With GAM, we obtain for Zn_Ti⁰ in HfTi₂Zn₃ (P4/mmm) (simulation box of 24 atoms) a calculated gap between filled and empty levels of 0.000 eV.
Calculations on As_S (site 1 of 3) in In₂S₃ (I4₁/amd) (1/24 substitution) with r2SCAN yield a calculated gap between filled and empty levels of 0.000 eV.
With PBEsol, we obtain for Au_Cd (site 1 of 2) in Cd₂HgSe₃ (R3) (1/8 substitution) a calculated gap between filled and empty levels of 0.000 eV.
With LDA, we obtain for Ga_P⁰ (next to 2 B) in InGaBP₃ (Imm2) (simulation box of 30 atoms) a calculated gap between filled and empty levels of 0.163 eV.
With r²SCANh, we obtain for K2GeCl6 (I4/m) a calculated gap between filled and empty levels of 3.194 eV.
Calculations on V_S⁰ (site 8 of 8) in Hf₂ZrTiS₈ (P3m1) (simulation box of 36 atoms) with r²SCANh yield a calculated gap between filled and empty levels of 0.000 eV.
With HSE06, we obtain for Siᵢ⁰ in Ca₃SiO (Pm-3m) (simulation box of 40 atoms) a calculated gap between filled and empty levels of 0.000 eV.
With AK13, we obtain for Ge_Al (4-fold site) in Ca₂Al₂O₅ (Fmmm) (1/8 substitution) a calculated gap between filled and empty levels of 1.829 eV.
With AM05, we obtain for As_Ga⁰ (site 1 of 6) in Ga₈As₅Sb₃ (Pmm2) (simulation box of 32 atoms) a calculated gap between filled and empty levels of 0.000 eV.
With HSE06, we obtain for Sn_Pd⁰ in PdSnS (Pca2₁) (simulation box of 24 atoms) a calculated gap between filled and empty levels of 0.000 eV.
Calculations on Sn_As (site 1 of 5) in In₇AlAs₅Sb₃ (Pm) (1/10 substitution) with r2SCAN yield a calculated gap between filled and empty levels of 0.000 eV.
Calculations on Pb4Cd2Sn2AsTe7 (Cm) (middle pair) with HSE06 yield a calculated gap between filled and empty levels of 0.000 eV.